1. SiH₂I₂ adsorbate on a hydroxylated Y₂O₃(111) surface (bixbyite structure) with a bridging OH coverage of 3.1 per nm², molecular adsorption, coverage 0.52 nm⁻²: r²SCAN+rVV10 (remark: at best metastable, as a reacted form is lower in r2SCAN+rVV10) shortest I_ads–Y_surf bond distance 3.41 Å, shortest H_ads–Y_surf bond distance 2.38 Å, shortest Si_ads–O_surf bond distance 1.69 Å, largest-magnitude change in I-Si bond length on adsorption (signed) 0.222 Å, largest-magnitude change in Si-H bond length on adsorption (signed) 0.046 Å